First-principles data

[r²SCAN+rVV10] clean CoSi₂(111) surface with Si–Co–Si trilayer termination, surface Co atom (bonded to 6 Si, and to S of the adsorbate; level with the adsorbate-free surface's top heavy atom) beside reacted SF6 (split into F3S (on Co) and 3 × F (on Si)), coverage = 0.91/nm2 (remark: other products may be lower): shortest bond length Co-Si = 2.34 Å, longest bond length Co-Si = 2.42 Å, bond length Co-S (to the adsorbate) = 1.91 Å